Formula & Functional & Remark & Calculated insulator gap [eV] \\
\hline
1L MoS$_2$–Al$_{0.9}$Si$_{0.1}$O$_{1.55}$ interface & dielectric-dependent PBE0 & a learned potential made the glass; this method failed its lab check & 7.502 \\
amorphous Y0.7Hf0.3O1.65 on monolayer MoSe2 & dielectric-dependent PBE0 & a learned potential made the glass; this method failed its lab check & 5.893 \\
GaN–Ga$_{0.6}$Ge$_{0.4}$O$_{1.7}$ interface & dielectric-dependent PBE0 & a learned potential made the glass & 5.678 \\
Si$_3$Ge–Ta$_{0.6}$Nb$_{0.4}$O$_{2.5}$ interface & dielectric-dependent PBE0 & a learned potential made the glass; this method failed its lab check & 5.430 \\